Simulation summary

CoV, (110) film, t ≈ 10 Å, outermost Co atoms replaced with Cu by DFT-PBEsol -> average nearest-neighbour interatomic distance 2.431 Å, thickness d from the bottommost to the topmost atom 8.823 Å, nearest-neighbour distance from a substitution site to the rest of the slab 2.568 Å
LaPdCd in P-62m, (10-10) surface, 13.2 Å film by DFT (r2SCAN) -> average nearest-neighbour interatomic distance 2.904 Å, vertical distance between the film's topmost and bottommost nuclei 11.75 Å, shortest nearest-neighbor distance 2.794 Å
SrCrO4(001) in I4_1/a, No. 88, thickness t = 6.1 Å by hybrid DFT (HSE06) -> average nearest-neighbour interatomic distance 1.773 Å, vertical distance between the film's topmost and bottommost nuclei 4.930 Å, shortest nearest-neighbor distance 1.610 Å
SrMg3Cu(001) in P2_1/m, No. 11, thickness t = 13.7 Å by DFT (r2SCAN) -> average nearest-neighbour interatomic distance 2.802 Å, vertical distance between the film's topmost and bottommost nuclei 11.96 Å, shortest nearest-neighbor distance 2.651 Å
CuClI in P-1, (100) surface, 16.2 Å film by DFT (r2SCAN) -> average nearest-neighbour interatomic distance 2.361 Å, vertical distance between the film's topmost and bottommost nuclei 15.28 Å, shortest nearest-neighbor distance 2.225 Å
La2CoPtGe4(010) in Amm2, No. 38, thickness t = 4.3 Å by DFT (r2SCAN) -> average nearest-neighbour interatomic distance 2.601 Å, vertical distance between the film's topmost and bottommost nuclei 3.498 Å, shortest nearest-neighbor distance 2.404 Å
Sc2IrO6(001) in P4_2/mnm, No. 136, thickness t = 9.3 Å by DFT (r2SCAN) -> average nearest-neighbour interatomic distance 1.939 Å, vertical distance between the film's topmost and bottommost nuclei 7.514 Å, shortest nearest-neighbor distance 1.882 Å
Au2GeBi2(010) in P-1, No. 2, thickness t = 12.0 Å by DFT-PBEsol -> average nearest-neighbour interatomic distance 2.707 Å, vertical distance between the film's topmost and bottommost nuclei 10.45 Å, shortest nearest-neighbor distance 2.516 Å
TlGaSe2 in I4/mcm, (100) surface, 8.0 Å film by DFT (r2SCAN) -> average nearest-neighbour interatomic distance 2.630 Å, vertical distance between the film's topmost and bottommost nuclei 6.656 Å, shortest nearest-neighbor distance 2.406 Å
TiMo(010) in Pmmn, No. 59, thickness t = 7.9 Å by DFT (r2SCAN) -> average nearest-neighbour interatomic distance 2.573 Å, vertical distance between the film's topmost and bottommost nuclei 6.217 Å, shortest nearest-neighbor distance 2.409 Å
Rb2SbF5(001) in Cmcm, No. 63, thickness t = 13.6 Å by DFT (r2SCAN) -> average nearest-neighbour interatomic distance 2.239 Å, vertical distance between the film's topmost and bottommost nuclei 12.56 Å, shortest nearest-neighbor distance 1.965 Å
Ca2PbBr6(10-10) in P-31m, No. 162, thickness t = 18.9 Å by hybrid DFT (HSE06) -> average nearest-neighbour interatomic distance 2.871 Å, vertical distance between the film's topmost and bottommost nuclei 17.48 Å, shortest nearest-neighbor distance 2.775 Å
CdSeO4(100) in Pmn2_1, No. 31, thickness t = 6.6 Å by DFT (r2SCAN) -> average nearest-neighbour interatomic distance 1.747 Å, vertical distance between the film's topmost and bottommost nuclei 5.860 Å, shortest nearest-neighbor distance 1.642 Å
K2IrCl2Br4(001) in C2/m, No. 12, thickness t = 5.8 Å by DFT (r2SCAN) -> average nearest-neighbour interatomic distance 2.596 Å, vertical distance between the film's topmost and bottommost nuclei 2.930 Å, shortest nearest-neighbor distance 2.320 Å
Y4CoAg(100) in C2/c, No. 15, thickness t = 4.1 Å by DFT-PBEsol -> average nearest-neighbour interatomic distance 2.643 Å, vertical distance between the film's topmost and bottommost nuclei 2.806 Å, shortest nearest-neighbor distance 2.520 Å
SbVO4(001) in P2_1/c, No. 14, thickness t = 5.2 Å by DFT-PBEsol (remark: not the ground state) -> average nearest-neighbour interatomic distance 1.807 Å, vertical distance between the film's topmost and bottommost nuclei 3.964 Å, shortest nearest-neighbor distance 1.666 Å
BiSO3F(100) in P2_1/m, No. 11, thickness t = 9.1 Å by DFT-PBEsol -> average nearest-neighbour interatomic distance 1.712 Å, vertical distance between the film's topmost and bottommost nuclei 8.072 Å, shortest nearest-neighbor distance 1.520 Å
MgScRhPd(110) in F-43m, No. 216, thickness t = 8.9 Å by DFT (r2SCAN) -> average nearest-neighbour interatomic distance 2.674 Å, vertical distance between the film's topmost and bottommost nuclei 7.141 Å, shortest nearest-neighbor distance 2.586 Å
Sr3RhIn3Sn2(10-10) in P-62m, No. 189, thickness t = 20.0 Å by DFT (r2SCAN) -> average nearest-neighbour interatomic distance 3.017 Å, vertical distance between the film's topmost and bottommost nuclei 18.72 Å, shortest nearest-neighbor distance 2.937 Å
BeHgZn2S4(11-20) in R3m, No. 160, thickness t = 5.6 Å by hybrid DFT (HSE06) -> average nearest-neighbour interatomic distance 2.223 Å, vertical distance between the film's topmost and bottommost nuclei 4.546 Å, shortest nearest-neighbor distance 2.015 Å
Fe(11-20) in P6/mmm, No. 191, thickness t = 9.5 Å by DFT-PBEsol (remark: doubtful) -> average nearest-neighbour interatomic distance 2.287 Å, vertical distance between the film's topmost and bottommost nuclei 7.929 Å, shortest nearest-neighbor distance 2.207 Å
Pd4Cu3Al2(10-11) in P-3m1, No. 164, thickness t = 9.9 Å by DFT (r2SCAN) -> average nearest-neighbour interatomic distance 2.505 Å, vertical distance between the film's topmost and bottommost nuclei 9.480 Å, shortest nearest-neighbor distance 2.451 Å
Zr2CoGa3(10-10) in P6_3/mmc, No. 194, thickness t = 13.5 Å by DFT (r2SCAN) -> average nearest-neighbour interatomic distance 2.660 Å, vertical distance between the film's topmost and bottommost nuclei 12.33 Å, shortest nearest-neighbor distance 2.499 Å
Rh2InSn, (100) film, slab thickness ca. 9 Å, Miller indices {110} in the underlying cubic lattice, Ga substitution at the outermost In positions by DFT-PBEsol -> average nearest-neighbour interatomic distance 2.699 Å, thickness d from the bottommost to the topmost atom 6.686 Å, nearest-neighbour distance from a substitution site to the rest of the slab 2.736 Å
MgCuZn2Se4(100) in I-42m, No. 121, thickness t = 8.4 Å by DFT (r2SCAN) -> average nearest-neighbour interatomic distance 2.410 Å, vertical distance between the film's topmost and bottommost nuclei 8.693 Å, shortest nearest-neighbor distance 2.350 Å
Cs2GeF2Cl4 in I4/mmm, (100) surface, 3.5 Å film by hybrid DFT (HSE06) -> average nearest-neighbour interatomic distance 2.381 Å, vertical distance between the film's topmost and bottommost nuclei 3.288 Å, shortest nearest-neighbor distance 1.793 Å
ScPtNiSn(110) in F-43m, No. 216, thickness t = 9.0 Å by DFT (r2SCAN) -> average nearest-neighbour interatomic distance 2.603 Å, vertical distance between the film's topmost and bottommost nuclei 7.137 Å, shortest nearest-neighbor distance 2.470 Å
NbW, (010) film, slab thickness ca. 11 Å, Miller indices {100} in the underlying cubic lattice, Re substitution at the outermost W positions by DFT-PBEsol -> average nearest-neighbour interatomic distance 2.616 Å, thickness d from the bottommost to the topmost atom 9.594 Å, nearest-neighbour distance from a substitution site to the rest of the slab 2.467 Å
Ni4Au2Si7(001) in C2/m, No. 12, thickness t = 14.9 Å by DFT (r2SCAN) -> average nearest-neighbour interatomic distance 2.313 Å, vertical distance between the film's topmost and bottommost nuclei 13.54 Å, shortest nearest-neighbor distance 2.225 Å
Zr2TaS6 in C2/m, No. 12, sheet, number of layers: 1 by r2SCAN+D3(BJ) -> average nearest-neighbour interatomic distance 2.505 Å, thickness d from the bottommost to the topmost atom 2.993 Å, lattice parameter a 3.558 Å, lattice parameter b 18.57 Å
CoPt2(10-10) in P-62m, No. 189, thickness t = 12.6 Å by DFT-PBEsol -> average nearest-neighbour interatomic distance 2.567 Å, vertical distance between the film's topmost and bottommost nuclei 10.79 Å, shortest nearest-neighbor distance 2.517 Å
MgAg2SiTe4(100) in I-42m, No. 121, thickness t = 6.3 Å by hybrid DFT (HSE06) -> average nearest-neighbour interatomic distance 2.598 Å, vertical distance between the film's topmost and bottommost nuclei 5.790 Å, shortest nearest-neighbor distance 2.504 Å